Within DFT (r2SCAN), LiSbSe2 (R-3m) is found to have a calculated bandgap of 0.88 eV.
Ir7Ga (Fm-3m) was studied in hybrid DFT (HSE06), where its calculated bandgap equals 0.00 eV.
In the lab, As2SSe2 (amorphous) at ambient pressure shows an optical gap of 1.62 eV (298 K, glass; edge at 15% transmission, 0.178 cm thick (absorption about 8 cm-1), optical transmission). As2SSe2 (C2/m) (at 0.5 GPa) was studied in DFT (LDA), where its calculated bandgap equals 0.50 eV.
Experiment gives MoIr (Pmma) a band gap of 0 eV (a metal, no gap). Within hybrid DFT (HSE06), B19 MoIr is found to have a calculated bandgap of 0.00 eV.